Simulation summary

Crystal & Space group & System & Method & Remark & Result \\
\hline
baddeleyite (zirconium(IV) oxide) & - & Zr_{i} defect, charge -1, spin 1/2, about C1 symmetry, nucleus: Zr with 7 O at 2.14 to 2.31 Å and 1 Zr at 2.67 Å, with the most spin & DD-PBE0 on HSE06 geometries & - & spin density integrated over the atom's Voronoi cell 0.296 electrons \\
YAG (yttrium aluminium garnet) & - & Mo_{Al} defect, on the 16a site with 6 O neighbours at a mean 1.92 Å & r2SCAN & the spin is unsure & Mo site-projected magnetic moment inside the PAW augmentation sphere, defect charge 0 2.53 Bohr magnetons \\
the gas-phase reaction SeMe(SiMe3) → SeMe + SiMe3 & - & - & a collision-limit estimate on r²SCAN-D4//PBE0-D3(BJ) & not checked against measurements & log10 of the upper-bound first-order rate constant (s⁻¹) in the high-pressure limit at 200 °C -16.5; log10 of the upper-bound first-order rate constant (s⁻¹) in the high-pressure limit at 300 °C -10.4; log10 of the upper-bound first-order rate constant (s⁻¹) in the high-pressure limit at 400 °C -6.2 \\
Pt2ZrIn & Fm-3m, #225 & r2SCAN structure & r2SCAN & the lattice has imaginary phonons at 295 K in one or more functionals & product of bulk resistivity and electron mean free path, ρ₀λ, for constant mean free path 9.98 ×10⁻¹⁶ Ω m² \\
transition state of the gas-phase insertion NbH3Cp2 + SiH2 → NbH2(SiH3)Cp2 & - & singlet path & ωB97X-D3(BJ) & - & magnitude of the imaginary vibrational frequency 247 cm⁻¹; q_Hirshfeld (first reactant fragment) 0.36 e \\
elementary step CHCHCHCHCHCHCCH* + O* → CHCHCHCHCHCHCC* + OH* on Cu(111) & - & - & r²SCAN+rVV10//rev-vdW-DF2 & not checked against measurements & reaction energy E_rxn, non-interacting separate adsorbates -0.37 eV \\
scandium trialuminide (Al3Sc) & Pm-3m, #221 & vacancy-mediated migration of Ge, on Al's site, paired with a vacancy of Al & r2SCAN & not checked against measurements; activation energies built on it missed their lab check & migration energy for three-dimensional diffusion 1.21 eV; peak energy of the highest impurity–vacancy exchange step, measured from the most strongly bound impurity–vacancy pair 0.95 eV \\
perovskite SrTiO3 & - & (110) film clamped to the lattice of SrNbO3, space group Cc, pseudocubic axes a ≤ b & PBEsol & the same calculation in PBEsol on the r2SCAN+rVV10 structure missed its lab check & a-axis high-frequency permittivity ε_∞ 5.81; high-frequency dielectric constant along b 5.81; clamped-ion dielectric constant in the c direction 5.51 \\
CFBr2 + Br⁻ channel of DEA to gaseous CFBr3 & - & - & PBE0-D3(BJ)//ωB97X-D3(BJ) & not checked against measurements & thermochemical reaction threshold ΔE(0 K) -0.84 eV \\
the gas-phase dissociation TaF4(OiPr) → TaF3(OiPr) + F & - & - & r²SCAN-D4//ωB97X-D3(BJ) & not checked against measurements & BDE(0 K) 6.14 eV \\
the gas-phase dissociative electron attachment e⁻ + RuCl2(CO)3 → RuCl(CO)3⁻ + Cl & - & - & ωB97M-V//ωB97X-D3(BJ) & not checked against measurements & thermochemical reaction threshold ΔE(0 K) 0.33 eV \\
AlN with an amorphous structure & - & one Ne atom, at one cell's lowest site, centred 2.47 Å from the nearest atom of the undisturbed glass, closest contact Ne to Al 2.52 Å & r²SCAN+rVV10 & not checked against measurements; a learned potential made the glass & solution energy E_sol (gas-phase reference, negative = bound) 0.39 eV; zero-point energy correction to the solution energy 0.03 eV \\
an isolated pair of neutral W and Hg atoms & - & lowest electronic state found, relative to the separate atoms & scalar-relativistic PBE0 & not checked against measurements; lacks spin-orbit coupling, which matters here & pair interaction energy at an interatomic distance of 1.2 Å 133.1 eV; pair interaction energy at an interatomic distance of 1.3 Å 87.27 eV; pair interaction energy at an interatomic distance of 1.4 Å 58.14 eV; pair interaction energy at an interatomic distance of 1.5 Å 39.19 eV; pair interaction energy at an interatomic distance of 1.6 Å 26.35 eV; pair interaction energy at an interatomic distance of 1.8 Å 11.95 eV \\
the gas-phase dissociation Ru(EtCp)Et(CO)2 → Ru(EtCp)(CO)2 + C2H5 & - & - & B2GP-PLYP-D3(BJ)//ωB97X-D3(BJ) & not checked against measurements & BDE(0 K) 2.34 eV \\
amorphous WO3 with 4.1 OH per nm² (a model of tungsten's native oxide) & - & reaction [C4H9S]* + MoCl5 → Cl* + [C4H9S]MoCl4 at a full inhibitor layer of butanethiol (bound by BuSH + OH* → C4H9S* + H2O; 4.1 per nm²), less one molecule per cell,, 1.46 nm² cell & r²SCAN+rVV10 & not checked against measurements; one patch of a glass that a learned potential made & reaction energy from the separated reactants to the separated products -0.24 eV \\
clean (001) surface of C54-TiSi2 & - & inhibitor layer of pyridine (bound by pyridine → C5H4N* + H*), 1.57 nm² cell & RPBE//r²SCAN+rVV10 & r2SCAN+rVV10 missed its lab check on layers' densities and losses; the slab has a lower form & stepwise reaction energy per added molecule for a coverage increase from 3.8 to 4.5 molecules/nm² 2.49 eV \\
gaseous TiCl & - & name: titanium monochloride & PBE0-D3(BJ)//ωB97X-D3(BJ) & - & VIE 7.12 eV \\
gaseous CF3I & - & name: trifluoroiodomethane & binary-encounter-Bethe (BEB) theory on Hartree-Fock orbitals with an ωB97M-V threshold & not checked against measurements & total electron ionization cross section at 100 eV 8.59 Å²; total electron ionization cross section at 200 eV 7.23 Å²; total electron ionization cross section at 500 eV 4.50 Å²; total electron ionization cross section at 1000 eV 2.81 Å² \\
HfSi & Pnma & interstitial Si & r2SCAN & not checked against measurements & saddle-point volume minus initial-state volume for a jump along b 6.0 Å^3; Vineyard prefactor for migration along b 9.9 THz; magnitude of the imaginary frequency at the saddle point along b 3.6 THz \\
Ti-substituted ZrO2 (monoclinic, P21/c) with a Ti cation fraction of 12.5% & - & clamped to the polar phase's (001) plane at 0% biaxial strain, in its own lowest orientation, one quasi-random Zr28Ti4O64 cell & LDA & not checked against measurements & average clamped static dielectric constant 21.8; out-of-plane static dielectric constant (constant strain, long axis parallel to the film normal, twofold axis perpendicular to it) 17.2; average high-frequency dielectric constant ε_∞ 5.59; lowest eigenvalue of the clamped static dielectric tensor 16.8; intermediate principal low-frequency dielectric constant at constant strain, ionic plus electronic 23.7; greatest principal value of the static relative permittivity tensor at zero strain change 24.8 \\
gaseous cyclo[C(CH3)(SiCl3)CHCHCHCH] & - & - & PBE0-D3(BJ) & - & maximum Si-Cl bond length 2.05 Å \\
3C-carborundum & - & Fe_{C} defect, charge +1, 1 unpaired electron, Fe relaxed off the site, like an interstitial beside a vacancy, no free-carrier scattering, 1e20 defects/cm³ & HSE06 (partly with r²SCAN force constants) + T-matrix and Boltzmann transport & the same calculation in r2SCAN missed its lab check on dopants that give free carriers; the defect's scattering is probably a little low; leaves out scattering by the defect's spin or reorientation; may not be converged in the phonon mesh; from a small supercell, whose images affect the defect strongly & lattice thermal conductivity at room temperature with a boundary scattering length of 20 nm 27.0 W/m-K; lattice thermal conductivity at room temperature with a boundary scattering length of 100 nm 51.5 W/m-K; lattice thermal conductivity at room temperature with a boundary scattering length of 1000 nm 76.9 W/m-K \\
single gas-phase pair of neutral Ca and Xe atoms & - & lowest electronic state found, head-on collision, by centre-of-mass energy & scalar-relativistic Hartree-Fock & not checked against measurements & minimum approach distance at an energy of 1 eV 2.919 Å; minimum approach distance at an energy of 3 eV 2.422 Å; minimum approach distance at an energy of 10 eV 1.985 Å; minimum approach distance at an energy of 30 eV 1.607 Å; minimum approach distance at an energy of 100 eV 1.206 Å; minimum approach distance at an energy of 300 eV 0.890 Å \\
lone Cl2 molecule on substrate-free graphene with a C6 ring vacancy whose 6 perimeter carbon sites are occupied by oxygen & - & at the transition state for passing through & r²SCAN+rVV10 & - & wavenumber of the guest's highest vibration in the harmonic approximation (sheet immobilised) 556 cm⁻¹; 2nd highest harmonic vibrational frequency of the guest (sheet fixed) 192 cm⁻¹; 3rd highest harmonic vibrational frequency of the guest (sheet fixed) 190 cm⁻¹ \\
aqueous conversion of [SiO2F(OH)]²⁻ (tetrahedral, singlet) to [SiF(OH)5]²⁻ (octahedral, singlet) & - & balanced by liquid water & PBE0-D3(BJ)/SMD//B3LYP-D4 with no outer waters & not checked against measurements & standard Gibbs free energy change at 25 °C 33.9 kJ mol⁻¹ \\
niobium monophosphide (NbP) & I4_1md, #109 & free-standing 0.66 nm thick (112) film, 6 atomic layers, unlike faces with the top one Nb-terminated & RPBE on rescaled r²SCAN geometries & this method missed its lab check on elements' work functions & electron work function W, mean of the top and bottom sides 3.99 eV \\
charge-compensated Y/Si co-doped polar orthorhombic ZrO2 (Pca2_1) with Y on 12.5% and Si on 6.25% of cation sites and vacancies on 3.12% of O sites & - & stress-free, one quasi-random Zr26Y4Si2O62 cell & r2SCAN & not checked against measurements & cell parameter a 5.269 Å; cell parameter b 5.106 Å; c lattice parameter 5.129 Å \\
a-InGaZnO (In:Ga:Zn = 2:1:1) & - & O atom (bonded to 2 In and 2 Zn; 3.81 Å from the defect) at interstitial H (charge +1; as a hydroxyl; nearest metals Ga at 2.4 Å, In at 2.7 Å, In at 2.8 Å, Ga at 2.9 Å and Zn at 3.0 Å) & HSE06 on r²SCAN geometries & such values missed their lab check; a learned potential made the glass & ¹⁷O quadrupolar coupling constant C_Q -2.66 MHz \\
molybdenum (Mo) & Im-3m, #229 & Mo diffusion via vacancies, self-diffusion & r2SCAN & not checked against measurements & migration energy for three-dimensional diffusion 1.35 eV \\
clean Si(001)-2×1 & - & reaction SiH3CH3(g) → SiH2CH3* + H* (dissociative adsorption) at the two atoms of one dimer (bare Si and bare Si), 2.36 nm² cell & transition-state theory on r²SCAN+rVV10 & this method missed its lab check on barriers & log10 of the rate constant in s⁻¹ from the adsorbed state at 800 °C 10.9; log10 of the rate constant in s⁻¹ from the adsorbed state at 1000 °C 11.2 \\
gas-phase ligand exchange SiH3N(CH3)2 + Al(C2H5)3 → SiH3CH2CH3 + Al(N(CH3)2)(C2H5)2 & - & - & r²SCAN-D4//ωB97X-D3(BJ) & not checked against measurements & enthalpy barrier at 298 K with respect to the free reactants on the singlet potential energy surface -4.8 kJ mol⁻¹ \\
gas-phase DI process e⁻ + W(PF3)2 → 2e⁻ + W(PF3)⁺ + PF3 & - & - & B2GP-PLYP-D3(BJ)//ωB97X-D3(BJ) & not checked against measurements & thermochemical reaction threshold ΔE(0 K) 8.89 eV \\